Q: What does PBEsol + Boltzmann transport with a constant mean free path give for YRh₅ (space group P6/mmm, No. 191) (structure optimized with r2SCAN) (remark: not checked against measurements)?
A: The transverse orbital magnetoresistance Δρ/ρ (averaged over three axes, with field times mean free path at 100 T nm) is 3.8 %, the transverse orbital magnetoresistance Δρ/ρ (averaged over three axes, with field times mean free path at 1000 T nm) is 65 %, the longitudinal orbital magnetoresistance Δρ/ρ (averaged over three axes, with field times mean free path at 100 T nm) is 1.8 % and the longitudinal orbital magnetoresistance Δρ/ρ (averaged over three axes, with field times mean free path at 1000 T nm) is 24 %.

Task: estimate the HSE result for Li₄Sr₃Sb₄ (space group Immm, No. 71) (r2SCAN-relaxed structure, a < b < c) (remark: without dispersion, so weakly bound layers or chains may lie too far apart; its Fermi surface is small, so slight doping could change this greatly).
Answer: ballistic conductance per area (across the (111) plane) 0.0221 ×10¹⁵ S/m²

Task: estimate the transition-state theory on r2SCAN-D4//PBE0-D3(BJ) with Lindemann falloff result for the gas-phase reaction Ti(CH3)2Cp2 → TiCp2 + C2H6 (remark: the same calculation in ωB97M-V missed its lab check on main-group rates; the products need a change of spin).
Answer: log10 of the rate constant in s⁻¹ (300 °C, in 100 Pa of N2) -2.3

Task: estimate the scalar-relativistic CCSD(T) result for an isolated neutral Na–Nb atom pair (lowest-energy state found, with respect to the isolated atoms) (remark: not checked against measurements).
Answer: interaction energy (0.6 Å apart) 511.1 eV, interaction energy (0.7 Å apart) 295.8 eV, interaction energy (0.8 Å apart) 183.2 eV, interaction energy (0.9 Å apart) 120.5 eV, interaction energy (1 Å apart) 82.24 eV and interaction energy (1.1 Å apart) 56.91 eV

Q: What does r2SCAN+rVV10 give for a surface Ga atom (bonded to 4 O, and to F of the adsorbate; 1.5 Å below the adsorbate-free surface's top heavy atom) beside reacted F2 (split into F (on Ga and Zn) and F (on Ga)) on non-crystalline InGaZnO₄ carrying 6.9 OH per nm² of surface (adsorption density 0.86 nm⁻²) (remark: one small patch, and a learned potential made the glass; the surface is metastable, as it has a lower form; other products may be lower)?
A: The shortest bond length Ga-O is 1.88 Å, the longest bond length Ga-O is 1.93 Å and the bond length Ga-F (to the adsorbate) is 1.97 Å.

Task: estimate the rev-vdW-DF2 result for Al(CH3)3F adsorbed on Ru(0001) (remark: a bond is so stretched that an adsorbate may be little more than its pieces; a pose with a barely broken bond is lower; some starts fell apart, so it may be short-lived).
Answer: shortest bond from adsorbate Al to surface Ru 2.56 Å, shortest bond from adsorbate C to surface Ru 2.20 Å, shortest bond from adsorbate H to surface Ru 1.88 Å, shortest bond from adsorbate F to surface Ru 2.32 Å, Al-C bond length within the adsorbate 1.96 Å and C-H bond length within the adsorbate 1.18 Å

Task: estimate the DD-PBE0 result for an interstitial O₂ molecule in a-InGaO with In:Ga = 1:2 (adjacent to a void, where the charge 0 state is a triplet O₂ molecule with no metal bound to either O, Fermi energy at the conduction band edge, relative to gaseous O₂) (remark: a learned potential made the glass; not checked against measurements, and a related check on crystals missed; without dispersion; one site in one model).
Answer: formation energy (charge 0) 1.63 eV, formation energy (charge -1) 0.09 eV and formation energy (charge -2) -1.13 eV

Task: estimate the RPBE//rev-vdW-DF2 result for MoH adsorbed on Mo(111) (remark: the same calculation in rev-vdW-DF2 missed its lab check).
Answer: formation energy (against Mo(s) and H2(g)) -0.38 eV